When Mg6SeTe5 [C2/m] (-1.2% uniaxial deformation along [010]) is calculated with TASK, the hole mass (harmonic mean over directions) is 0.419 m_e. We ran r2SCAN+rVV10 on AlN4ScY2 [Pmmm] and found that its hole mass (harmonic mean over directions) is 0.362 m_e. When GeH12SiSr2 [R-3m] is calculated with PBEsol (remark: doubtful), the hole mass (harmonic mean over directions) is 0.597 m_e. We ran PBEsol on Ag2Mo2O7 [P-1] (remark: doubtful) and found that its hole mass (harmonic mean over directions) is 1.732 m_e. We ran r2SCAN on orthorhombic potassium niobium oxide (at p = 10 GPa) (remark: doubtful) and found that its hole mass (harmonic mean over directions) is 1.425 m_e. When C18H12N4 [P-1] (biaxially strained by -1.5% in the (001) plane) is calculated with rVV10 (remark: doubtful), the hole mass (harmonic mean over directions) is 0.694 m_e. When AsCa2Cs2P [P4mm] is calculated with MGGAC, the hole mass (harmonic mean over directions) is 1.348 m_e and the median energy of the optical transitions is 4.899 eV. When C18H4Cl4As4S4 [P-1] is calculated with r2SCAN+D3(BJ) (remark: doubtful: the cells may differ in a second way, such as a distortion that only some of them made, so their differences needn't come from the stated change), the hole mass (harmonic mean over directions) is 2.415 m_e. We ran r2SCAN on BaO5TiZr [C2/c] (remark: doubtful) and found that its hole mass (harmonic mean over directions) is 0.967 m_e. We ran PBEsol on Ba4Ca2GeSnTe8 [C2/m] ([001]–[010] shear strain: +3%) (remark: doubtful) and found that its hole mass (harmonic mean over directions) is 0.912 m_e. We ran LDA on C6H6INO [P21] and found that its hole mass (harmonic mean over directions) is 1.720 m_e. We ran LDA on As4BeMgSi2 [I-4] and found that its hole mass (harmonic mean over directions) is 0.251 m_e. We ran SCAN on CsKSeTe [P3m1] (-1.2% uniaxial deformation along [11-20]) and found that its hole mass (harmonic mean over directions) is 1.876 m_e. We ran r2SCAN on Sr3V2O8 [R-3m] (+3% biaxial strain in the (0001) plane) (remark: doubtful) and found that its hole mass (harmonic mean over directions) is 2.297 m_e. When Al2Cd2Se3Te2 [P-3m1] is calculated with rev-vdW-DF2 (remark: doubtful), the hole mass (harmonic mean over directions) is 0.656 m_e. When orpiment (diarsenic trisulfide) is calculated with r2SCAN+D3(BJ), the hole mass (harmonic mean over directions) is 1.141 m_e. We ran EV93 on C6H6Se4 [P21] (remark: doubtful) and found that its hole mass (harmonic mean over directions) is 2.724 m_e. When SeO3 [P-421c] (at 6 GPa) is calculated with LAK (remark: doubtful), the hole mass (harmonic mean over directions) is 4.772 m_e. When Bi2CuK5 [R-3m] is calculated with r2SCAN (remark: doubtful), the hole mass (harmonic mean over directions) is 0.920 m_e. When CaIn2S4 [I422] is calculated with MS2, the hole mass (harmonic mean over directions) is 0.813 m_e. When MgHg2Te3 [Cc] is calculated with WC, the hole mass (harmonic mean over directions) is 0.104 m_e. We ran PBEsol+D3(BJ) on Al2As3Ga4P3 [Pm] (+2.4% uniaxial deformation along [100]) and found that its hole mass (harmonic mean over directions) is 0.177 m_e. When C4H6N2Se3 [P21/c] (lattice parameters set to C4H6N2S3 values) is calculated with LDA, the hole mass (harmonic mean over directions) is 2.358 m_e. We ran TASK on CaGe2S3 [I4/mmm] and found that its hole mass (harmonic mean over directions) is 0.096 m_e. We ran r2SCAN on Cl6CsI [R-3] and found that its hole mass (harmonic mean over directions) is 2.090 m_e and its median energy of the optical transitions is 4.888 eV. When F3H3Mo [R3m] (at p = 4 GPa) is calculated with rev-vdW-DF2, the hole mass (harmonic mean over directions) is 1.494 m_e. When AgGaO8Se2 [C2/m] (+2.4% uniaxial deformation along [001]) is calculated with HSE06 (remark: doubtful), the hole mass (harmonic mean over directions) is 3.462 m_e. We ran MS1 on ZrO2 [Pca21] (+3% biaxial strain in the (010) plane, other dimensions held) and found that its hole mass (harmonic mean over directions) is 2.287 m_e. We ran HSE06 on B3RbS5 [P1] (remark: doubtful) and found that its hole mass (harmonic mean over directions) is 3.068 m_e. We ran mBJ on CoCu2I4 [Fmm2] (remark: doubtful) and found that its hole mass (harmonic mean over directions) is 1.251 m_e. We ran HSE06 on F6GaTl [R-3] (remark: doubtful) and found that its hole mass (harmonic mean over directions) is 2.068 m_e. We ran r2SCAN+rVV10 on SSe5Sn2Ti [P3m1] (lattice parameters set to HfSn2SSe5 values) and found that its hole mass (harmonic mean over directions) is 0.931 m_e.